DFT results

LAK on r²SCAN geometries run on low-density amorphous structure of InGaZnO4 at 5.53 grams per cubic centimetre, nearest metal to an H on metal at an O vacancy holding two H (charge 0) (remark: such values missed their lab check; a learned potential made the glass; some sites include a lasting rearrangement of the glass) finished: size of the quadrupole coupling C_Q of ⁷¹Ga (highest of 6 sites where that is Ga) = 24.7 MHz, scatter (1σ) of the size of the quadrupole coupling C_Q of ⁷¹Ga (over 6 sites where that is Ga) = 6.4 MHz